Computed values

CuYF₆ (R-3); SevenNet-l3i5 (machine-learned potential); arithmetic mean of the Voigt and Reuss shear moduli: 19.30 GPa; Young's modulus E in the Hill approximation: 37.05 GPa; single-crystal elastic constant C11: 33.19 GPa; single-crystal elastic constant C12: -17.06 GPa; single-crystal elastic constant C13: 11.92 GPa; single-crystal elastic constant C33: 56.64 GPa
VBaNaF₆ (P312); SevenNet-l3i5 (machine-learned potential); arithmetic mean of the Voigt and Reuss shear moduli: 17.01 GPa; Young's modulus E in the Hill approximation: 45.29 GPa; single-crystal elastic constant C11: 66.25 GPa; single-crystal elastic constant C12: 36.12 GPa; single-crystal elastic constant C13: 36.15 GPa; single-crystal elastic constant C33: 55.63 GPa
HfCaK₂Se₄ (P2/m); PET-MAD-S 1.6 (machine-learned potential); arithmetic mean of the Voigt and Reuss shear moduli: 27.13 GPa; Young's modulus E in the Hill approximation: 66.22 GPa; Poisson's ratio from the Hill-averaged bulk and shear moduli: 0.220; longitudinal sound velocity vl (polycrystalline): 4.059 km/s; transverse elastic wave velocity in the polycrystal: 2.431 km/s; Debye temperature from elastic constants: 264.7 K
Zn6SSe2Te3 (Aem2); PET-MAD-S 1.6+D3(BJ) (machine-learned potential); arithmetic mean of the Voigt and Reuss shear moduli: 27.14 GPa; Young's modulus E in the Hill approximation: 70.28 GPa; frequency of the highest optical mode at Γ in the computed cell: 290.1 1/cm; energy relative to the ordered Pmm2 structure: -0.880 meV per atom; Poisson's ratio from the Hill-averaged bulk and shear moduli: 0.295; longitudinal sound velocity vl (polycrystalline): 4.136 km/s